Simulation summary

formula & case & theory & remark & result \\
\hline
amorphous InGaZnO_x (In/Ga/Zn molar ratio 2/1/1) & In atom (neighbours O at 2.08, 2.15, 2.21, 2.21, 2.23 and 2.37 Å; nearest metal In at 3.04 Å; 2.6 Å from the defect) at interstitial H (charge +1; as a hydroxyl; nearest metals Ga at 2.5 Å, In at 2.6 Å, In at 2.6 Å, Zn at 2.8 Å and In at 2.9 Å) & HSE06 on r2SCAN geometries & such values missed their lab check, which had only other elements; a learned potential made the glass & ¹¹⁵In nuclear quadrupole coupling constant (C_Q) -218 MHz; asymmetry parameter η of the electric field gradient tensor 0.53 \\
amorphous In-Ga-Zn oxide (In:Ga:Zn = 4:1:1) & In atom (bonded to 5 O; 3.89 Å from the defect) at an O vacancy (charge 0; the missing O was bonded to 1 In, 1 Ga and 2 Zn; nearest metals Ga at 1.6 Å, In at 1.7 Å, Zn at 2.4 Å, Zn at 2.5 Å and Zn at 3.5 Å) & LAK on r2SCAN geometries & such values missed their lab check, which had only other elements; a learned potential made the glass; the sign means little, as η is near 1 & ¹¹⁵In nuclear quadrupole coupling constant (C_Q) -233 MHz \\
a-In-Ga-O (cation ratio In:Ga = 1:1) & In atom (bonded to 5 O; to 6 O without the defect; 2.33 Å from the defect) at an O vacancy (charge 0; the missing O was bonded to 1 In and 2 Ga; nearest metals Ga at 1.5 Å, Ga at 1.6 Å, In at 2.3 Å, In at 3.5 Å and Ga at 3.6 Å) & HSE06 on r2SCAN geometries & such values missed their lab check, which had only other elements; a learned potential made the glass; includes a lasting rearrangement of the glass & ¹¹⁵In nuclear quadrupole coupling constant (C_Q) 332 MHz \\
a-In-Ga-O (cation ratio In:Ga = 3:1) & In atom (bonded to 6 O at 2.16 to 2.29 Å), pristine structure from quench run 3 & LAK on r2SCAN geometries & such values missed their lab check, which had only other elements; a learned potential made the glass & ¹¹⁵In nuclear quadrupole coupling constant (C_Q) 206 MHz \\